DFT results

Compound	Space group	Method	Remark	Result
Sc₃Se₂SF₃	R32	r²SCAN	-	mh* (harmonic average over directions) 0.518 mₑ
Bi₂Mg₂S₄IBr	Cm	LDA	-	mh* (harmonic average over directions) 0.738 mₑ; mixing enthalpy with respect to C2/m MgBiS₂Br and C2/m MgBiS₂I -2.125 meV/atom
Cs3VO4	Imm2	GGA-PBEsol	doubtful	mh* (harmonic average over directions) 3.974 mₑ
CdSr₂Se₃	Immm	r2SCAN+D3(BJ)	-	mh* (harmonic average over directions) 0.514 mₑ
SnBeLi₂S₄	I4̄	rMGGAC	-	mh* (harmonic average over directions) 0.736 mₑ
BiMnLaO₆	P312	GGA-PBEsol	not the ground state; doubtful	mh* (harmonic average over directions) 2.960 mₑ
BaSr2Ca2O5	C2/m	vdW-DF-cx	doubtful	mh* (harmonic average over directions) 0.855 mₑ
RbKSiF₂Cl₄	Cm	vdW-DF3-opt1	doubtful	mh* (harmonic average over directions) 1.325 mₑ